Simulation summary

- bare Cu(111), MoCl5 adsorbed on a full inhibitor layer of acetylacetone (enol) (bound by Hacac → C5H7O2* + ½ H2; 2.7 per nm²), 1.48 nm² cell, gas at 10 Pa: transition-state theory on optB88-vdW//r²SCAN+rVV10 (remark: not checked against measurements; the inhibitors move aside, over an unknown barrier; with estimated vibrations) log10 of the fractional coverage of physisorbed or chemisorbed intact molecules in equilibrium with the gas at 400 °C, not counting reactions 0.0
- gaseous Cu(NH2)2⁻, singlet, anion of: diamidocopper: ωB97X-D3(BJ) Cu–N distance (center to ligand) 1.879 angstrom, N–Cu–N angle 176 degrees
- amorphous Al2O3 between Mo(110) electrodes, O atom (bonded to 2 Al at 1.70 to 1.80 Å and 1 Mo at 2.37 Å; 2.4 Å into the amorphous Al2O3 from the electrode's outer plane) in a stack: PBEsol ΔSCF on r²SCAN geometries (remark: atoms' shifts narrowly missed their lab check; one small model of the interface; the stack has a lower, rebuilt form; the shift's zero is unsure by a few tenths of an eV) O 1s CLS vs. mean BE in a-Al2O3 at 3–5.5 Å from the metal -0.75 eV, initial-state component of the O 1s BE shift (vs. mean BE 3–5.5 Å from the metal in a-Al2O3) -0.26 eV, final-state part of the O 1s CLS (vs. a-Al2O3 mean, 3–5.5 Å from the metal) -0.49 eV
- gas-phase reaction Nb(NH2)5 → Nb(NH2)4 + NH2: a collision-limit estimate on ωB97M(2)//PBE0-D3(BJ) (remark: not checked against measurements) log10(k∞,max/s⁻¹) at 200 °C -12.6, log10(k∞,max/s⁻¹) at 300 °C -7.2, log10(k∞,max/s⁻¹) at 400 °C -3.4
- single O_Si defect 3.2 Å beneath the Si-terminated Mo3Si(110) surface, relaxed O position: off-site: rev-vdW-DF2 (remark: this method missed its lab check on pure metals) substitution energy ΔE_sub (O reservoir: H2O gas minus H2, Si reservoir: solid Si) 3.78 eV
- atomic Cl adsorbed on bare hexagonal La2O3(0001), adsorbate density 0.83 nm^-2: HSE06-D3//r²SCAN+rVV10 (remark: not checked against measurements) adsorption energy E_ads (negative = exothermic) -1.79 eV, adsorption energy relative to ½ Cl2 -0.48 eV
- gaseous FeCp(SiH3)(CO)⁻, doublet, anion of: carbonyl(cyclopentadienyl)(silyl)iron: ωB97X-D3(BJ) shortest Fe–C bond length (central atom to ligand) 1.715 angstrom, center-to-ligand d_max(Fe–C) 2.205 angstrom, distance between Fe and Si 2.273 angstrom, C–Fe–Ct angle (Ct = cyclopentadienyl centroid) 139 degrees, θ_C-Fe-Si 88 degrees, Cg–Fe–Si angle (Cg = Cp ring centroid) 129 degrees
- Ru monomer on W(110) with a quarter of the first-layer atoms replaced by Zr: GGA-PBEsol (remark: not checked against measurements; the added element's arrangement is assumed) minimum activation energy for surface diffusion by hopping 1.813 eV
- the reaction CH2C* → CHC* + H* on Mo(111): harmonic transition-state theory on optB88-vdW//rev-vdW-DF2 (remark: the same calculation in rev-vdW-DF2 missed its lab check on barriers) log10(k_1/s⁻¹), forward step, T = 200 °C 9.7, log10(k_1/s⁻¹), forward step, T = 300 °C 10.2, log10(k_1/s⁻¹), forward step, T = 400 °C 10.6, log10 of the backward rate constant in site⁻¹ s⁻¹ at 300 °C and unit coverages 4.0
- CH2 adsorbed on silicon (100)-(2×1) with one OH and one H on every dimer, the OH groups lined up on the same side of the row, intact molecule, surface coverage 0.85 nm^-2: r²SCAN+rVV10 (remark: at best metastable, as a reacted form is lower in r2SCAN+rVV10; a bond of the surface opens) net Bader charge of the adsorbate -1.26 e, E_vac(after adsorption) − E_vac(before adsorption) 0.10 eV, adsorbate spin magnetic moment from Hirshfeld partitioning (absolute value) 0.02 μB
- vacant O site in amorphous InGaZnO4 (3 K/ps quench), 168-atom supercell, sample 5: DD-PBE0 (remark: a learned potential made the glass; not checked against measurements) long-range diffusion barrier relative to the most stable site, q = +2 1.58 eV
- isolated neutral Se–Ir diatomic system, lowest electronic state found, head-on collision, vs. center-of-mass energy: scalar-relativistic MP2 (remark: not checked against measurements) internuclear separation at closest approach for E = 300 eV 0.921 angstrom, internuclear separation at closest approach for E = 1000 eV 0.682 angstrom, internuclear separation at closest approach for E = 3000 eV 0.505 angstrom
- SiH2Cl2(ads) → SiHCl2(ads) + H(ads) on TiSi2(111) (C54 phase, Si termination, Cl precoverage 10.3 nm⁻²), cell cross-section 1.36 nm^2: RPBE//rev-vdW-DF2 (remark: not checked against measurements; the surface itself rearranges; the layer rearranges into a lower form than its reference; an adsorbed state may be short-lived; the layer rearranges into a higher form than its reference, and a lower one may exist; the layer has a lower arrangement that the search missed; may include a further rebuilding of the surface) surface reaction energy ΔE, each adsorbate in its own cell 0.79 eV
- interstitial O near the interface of amorphous HfO2 on amorphous InGaZn4O7, 3.3 Å into the amorphous InGaZn4O7 from interface 1, bonded to 1 O + 2 Zn at charge 0, bonded to 1 Hf + 3 Zn at charge -2: HSE (remark: one site in one model; a metastable level; includes a wider rearrangement of the stack; the defect moves or rebonds away from this site; not converged with the cell's size; its depth differs with its charge; this method missed its lab check; includes rebonding) unrelaxed trap level (-1 → -2, initial-state geometry) above the valence band top of amorphous InGaZn4O7 2.64 eV, relaxation energy after the vertical transition from charge -1 to -2 1.45 eV, mass-weighted distortion ΔQ (-1/-2) 8.2 amu^½ Å
- the aqueous equilibrium [Ti(OH)4(H2O)2] + H3PO4 ⇌ [TiO(HPO4)(H2O)4] + H2O, ligand, in any protonation state: phosphate: r²SCAN-D4/SMD//B3LYP-D4 with no outer waters (remark: not checked against measurements, and ωB97M-V/SMD's mean absolute error on binding constants is 8.1 log units) base-10 logarithm of the equilibrium constant at 25 °C 5.6
- N at O's lattice site in an m-ZrO2(010) stack between TiN(001) electrodes, excess O 5.5 nm⁻², in monoclinic ZrO2, 7.3 Å from the outermost electrode layer at interface 1, site with 3 Zr nearest neighbours, areal density 9.2×10¹³ cm⁻²: HSE (remark: one site in one model; not checked against measurements) formation energy at the metal gate Fermi level, chemical potentials from N2 and O2 molecules 4.04 eV
- Al3Ta (I4/mmm), Ta on Al's site, the 2b Al site, D022 structure: LAK + defect scattering theory (remark: not checked against measurements; only the initial slope, as a whole at.% may add far less; may not be converged with the cell's size; spin-orbit coupling would change it) average residual resistivity per at.% over crystal directions, dilute limit 72.4 μΩ cm per at.%
- zinc-blende Ge0.5Si0.5, Cr_Ge center: r²SCAN QTAIM charge of the Cr atom with the defect in the 0 charge state 0.64 e, QTAIM charge of the Cr atom with the defect in the -1 charge state 0.62 e
- supported Mo_6 cluster on 1L PtSe2 (1T polytype), not reacted with the substrate: r²SCAN+rVV10 (remark: this method missed its lab check; a larger cell may hold a lower, longer shape; rests on an intact structure that is metastable against reacting with the surface; the flat form isn't level) energy of the heaped or upright form less the flat-lying form -1.94 eV
- fluorinated bixbyite In2O3(111), with 3.4 F per nm², ligand transfer F* + Si(CH3)3(NMe2) → NMe2* + SiF(CH3)3, which hands NMe2 to a top In atom (originally bonded to 3 O and 3 F), 1.78 nm² cell: RPBE//r²SCAN+rVV10 (remark: not checked against measurements) ΔE_ads before reaction (negative if bound) 0.55 eV, reaction energy before product desorption, relative to the separated reactants 1.78 eV, ΔE_r between separated reactants and separated products, surface in its lowest-lying structure found 0.12 eV
- breaking of the Si–N bond by aqueous HF plus H3O⁺ in a Si(OSiH3)2(NH2)-NHSiH3 cluster representing silicon oxynitride, explicit solvation by 3 extra waters, 1 molar etchant in preassociated form, associative channel: ωB97M-V/SMD//B3LYP-D4 (remark: this method missed its lab check; probably overstates the barrier, as another protonated group would leave first; another path, with a much lower barrier, may be taken instead; ωB97M-V's Si-N barriers are far below those from measured etch rates) gas-phase electronic component of the free-energy barrier at 25 °C 45.1 kJ/mol, continuum solvation contribution to the Gibbs energy of activation at 25 °C 1.6 kJ/mol, ZPE part of the Gibbs barrier (25 °C) -10.0 kJ/mol, thermal enthalpy part of the Gibbs energy barrier at 25 °C 2.4 kJ/mol, entropy term (-TΔS) of the free energy barrier at 25 °C -7.6 kJ/mol
- gas-phase electron–NiOCl collision process yielding the NiO⁺ fragment ion, a neutral Cl atom and 2 free electrons: B2GP-PLYP-D3(BJ)//ωB97X-D3(BJ) (remark: not checked against measurements) 0 K thermochemical threshold energy 12.14 eV
- bare a-Al2O3, reaction Al* + 3 HCl(g) + 2 pyridine(g) → Al vacancy holding 3 H + AlCl3(py)2(g) (py = pyridine) at a top Al atom (originally bonded to 3 O), 1.11 nm^2 surface supercell: r²SCAN+rVV10 (remark: not checked against measurements; one patch of a glass that a learned potential made) energy of the overall reaction per atom removed -4.66 eV
- TiOsP (No. 189), crystal structure from r2SCAN: LAK + Boltzmann transport with a constant mean free path (remark: the same calculation in r2SCAN missed its lab check; a component's sign depends on the scattering that is assumed; so anisotropic that a polycrystal's value can lie far from the mean) weak-field ordinary Hall coefficient at 295 K with the magnetic field along the a axis 1.54 ×10⁻¹⁰ m³/C, ordinary part of the weak-field Hall coefficient at 295 K for H//c (R_H < 0 if electron-like) 9.96 ×10⁻¹⁰ m³/C, orientation-averaged normal Hall coefficient at 295 K (low field, negative for n-type conduction) 4.35 ×10⁻¹⁰ m³/C
- dissociation of gaseous YH into Y and H atoms: PBE0-D3(BJ)//ωB97X-D3(BJ) (remark: not checked against measurements; an atom's spin-orbit lowering may be too small) bond dissociation energy (BDE) at 0 K 2.63 eV
- SiO2(101) (α-cristobalite, single SiOH: 4.9 nm⁻²), O atom (in C12H29HfO4; bonded to H, C and Hf; donating an H bond to O) of reacted Hf(OiPr)4 (turned into C12H29HfO4 (with H from the slab, on O)), 0.61 nm⁻² coverage: r²SCAN ΔSCF on r²SCAN+rVV10 geometries (remark: not checked against measurements; other products may be lower) core-level O 1s binding-energy shift (relative to O bonded to C and Hf in gaseous Hf(OiPr)4) 2.02 eV, initial-state part of the O 1s shift (relative to O bonded to C and Hf in gaseous Hf(OiPr)4) 1.99 eV, final-state (screening) part of the O 1s shift (relative to O bonded to C and Hf in gaseous Hf(OiPr)4) 0.03 eV
- CH2C(C)CH(ads) → CH2CC(ads) + CH(ads) on O-covered Ru(0001), initial O coverage 3.9 atoms nm⁻², cell cross-section 1.02 nm^2: harmonic transition-state theory on optB88-vdW//rev-vdW-DF2 (remark: the same calculation in rev-vdW-DF2 missed its lab check on clean surfaces' barriers) log10(k_1/s⁻¹), forward step, T = 200 °C 5.5, log10(k_1/s⁻¹), forward step, T = 300 °C 7.0, log10(k_1/s⁻¹), forward step, T = 400 °C 8.0, log10 of the backward rate constant in site⁻¹ s⁻¹ at 300 °C and unit coverages 3.5
- wz-AlN:Mg,Ta with 16.7% Mg and 8.33% Ta as percentages of all cation sites, (0001) thin film, in-plane biaxial strain +1%, one Al36Mg8Ta4N48 quasirandom supercell, homogeneous ferroelectric switching along the path through the planar h-BN-like configuration: GGA-PBEsol (remark: the same calculation in r2SCAN+rVV10 missed its lab check; real films switch at far lower fields) E_c (intrinsic, max. path slope, forward) 22.1 MV/cm, intrinsic switching field from the maximum slope of the energy path, backward 20.6 MV/cm
- gaseous Al(OiPr)3, name: triisopropoxoaluminium: ωB97M-V//ωB97X-D3(BJ) (remark: not checked against measurements) VIE 9.91 eV, adiabatic IE 9.14 eV, adiabatic electron affinity (AEA) 0.03 eV, vertical detachment energy (VDE) of the anion 1.36 eV
- regular Zn–O bond near the interface between amorphous InGaZnO4 and amorphous SiO2 on top of it, 0.6 Å into the amorphous SiO2 from interface 1, total charge 0, reaction: among the atoms of Zn-O + NH3, a step that breaks In-O, In-O, Zn-O, Zn-O, Zn-O, Si-N and N-H and forms In-O, Zn-N, Zn-O, Zn-N and O-H: r²SCAN + harmonic transition-state theory (remark: one path at one site in one model; a more direct path may be much lower; may include a change elsewhere in the stack; only H's modes are counted; no tunnelling; not checked against measurements) deuterium kinetic isotope effect (k_H/k_D) on the forward rate constant at 125 °C 1.9, deuterium kinetic isotope effect (k_H/k_D) on the forward rate constant at 400 °C 1.6, reverse H/D kinetic isotope effect at 125 °C 1.5, reverse H/D kinetic isotope effect at 400 °C 1.4
- gallium mononitride (GaN) (No. 186), ordered alloy formed by replacing 1 out of every 4 Ga atoms with In, WZ structure, P3m1 Ga3InN4 cell, charge state q = 0, In substituted on whole (0001) planes, tension ∥ [0001], other σ_ij = 0: GGA-PBEsol Cauchy stress at 1% tensile strain 3.04 GPa, Cauchy stress at 2.5% tensile strain 7.62 GPa, Cauchy stress at 5% tensile strain 15.0 GPa, Cauchy stress at 7.5% tensile strain 21.5 GPa, Cauchy stress at 10% tensile strain 26.9 GPa, Cauchy stress at 12.5% tensile strain 30.4 GPa
- gas-phase dissociation GaMe2(StBu)⁻ → GaMe(StBu) + CH3⁻: ωB97M-V//ωB97X-D3(BJ) (remark: not checked against measurements) energy of dissociation at 0 K 3.27 eV